First-principles data

t-HfO2:Mg (P42/nmc) with 3.12% Mg on the cation sublattice and 1.56% charge-compensating V_O on the O sublattice, clamped to the polar phase's (001) plane at -3% biaxial strain, in its own lowest orientation, one quasi-random Hf31MgO63 cell; DFT (LDA) (remark: the same calculation in r2SCAN+rVV10 missed its lab check; the tetragonal cell is distorted, and is tetragonal only on average); energy relative to the polar Pca21 film: 11.7 meV per formula unit
P21/c HfO2 with 6.25% of the cations replaced by Ti, clamped to the polar phase's (001) plane at -2% biaxial strain, in its own lowest orientation, one quasi-random Hf30Ti2O64 cell; DFT-PBEsol (remark: not checked against measurements); energy relative to the polar Pca21 film: -56.5 meV per formula unit
Hf0.5Zr0.5O2 in the tetragonal P42/nmc phase with 6.25% germanium substitution on the cation sublattice, clamped to the polar phase's (001) plane at -3% biaxial strain, in its own lowest orientation, one quasi-random Hf15Zr15Ge2O64 cell; DFT (r2SCAN) (remark: the same calculation in r2SCAN+rVV10 missed its lab check; the tetragonal cell is distorted, and is tetragonal only on average); energy relative to the polar Pca21 film: -31.8 meV per formula unit
polar o-ZrO2 with 6.25% of the cations replaced by Ti, clamped to the polar phase's (111) plane at +3% biaxial strain, in its own lowest orientation, one quasi-random Zr30Ti2O64 cell; r²SCAN+rVV10 (remark: not checked against measurements; the polar phase is strongly distorted; the best-oriented polar phase is strongly distorted); energy relative to the polar Pca21 film: 0.0 meV per formula unit